Within HSE06+D3, La₂H₄BrCl [P2/m, No. 10] is found to have an energy of mixing ΔE_mix (reference states: LaH₂Br and LaH₂Cl, both in space group R3̄m) of 0.340 meV/atom.